Computed values

1. GaAlO$_{3}$ in R32: revPBE average volume per atom 9.7 Å3/atom
2. MgCdSi2As4 in I-4: SevenNet-0 (machine-learned potential) average volume per atom 24.6 Å3/atom